DFT results

Crystal; Method; Remark; Result
gas-phase reaction Li(NMe2) → LiH + MeN=CH2; PBE0-D3(BJ); "not checked against measurements; the saddle lies below the separated products"; "single-step enthalpy barrier at 298 K 93.1 kJ/mol; entropy of activation at 298 K and 1 bar (one step) 9 J/(mol K)"
the gas-phase reaction cyclo[CH(SiCl3)CHCHCHCH] → cyclo[C(SiCl2)CHCHCHCH] + HCl; CCSD(T)//PBE0-D3(BJ); the same calculation in ωB97M-V missed its lab check on main-group barriers; single-step activation enthalpy at 298 K 300.1 kJ/mol
the gas-phase reaction GeMe3(NEtMe) → GeHMe3 + MeN=CHMe; ωB97M-V//PBE0-D3(BJ); not checked against measurements; "single-step enthalpy barrier at 298 K 311.6 kJ/mol; one-step Gibbs energy of the transition state relative to the reactants at 298 K and 1 bar 311 kJ/mol; one-step Gibbs energy of the transition state relative to the reactants at 500 K and 1 bar 311 kJ/mol; one-step Gibbs energy of the transition state relative to the reactants at 700 K and 1 bar 310 kJ/mol"
gas-phase reaction Al(OtBu)3 → Al(OH)(OtBu)2 + Me2C=CH2; ωB97M(2)//PBE0-D3(BJ); not checked against measurements; single-step enthalpy barrier at 298 K 250.8 kJ/mol